Computed values

loss of one H atom from adsorbed CH3CH2OH to the Ir(111) surface, leaving CH2CH2OH* and H*, at a chlorine precoverage of 7.8 atoms per nm², 1.03 nm² surface supercell / harmonic transition-state theory on rev-vdW-DF2 (remark: this method missed its lab check on clean surfaces' barriers; the layer rearranges into a higher form than its reference, and a lower one may exist; the barrier may be too high, as the path starts above the reactants' lowest state; the search may have missed a lower arrangement of the layer) / base-10 logarithm of the forward reaction rate constant in s⁻¹ at 200 °C -1.8 / base-10 logarithm of the forward reaction rate constant in s⁻¹ at 300 °C 0.5 / base-10 logarithm of the forward reaction rate constant in s⁻¹ at 400 °C 2.1 / log10 of the site-normalized backward rate constant in s⁻¹ at unit coverages, 300 °C 9.3